Q: What does PBE0-D3(BJ) give for gaseous Pd(Me-amd)2 (Me-amd: N,N'-dimethylacetamidinato)?
A: The interatomic distance between the central palladium atom and the nitrogen atom of the ligand is 2.036 angstrom, the intrinsic atomic orbital charge on the central Pd is 0.66 e and the Bader partial charge on the Pd centre is 0.73 e.